Simulation summary

At the PBE+D3(BJ) level, ZnCdC2O6 [R-3] shows a ΔH_mix relative to CdCO₃ (R3̄c) and ZnCO₃ (R3̄c) of 0.054 meV per atom.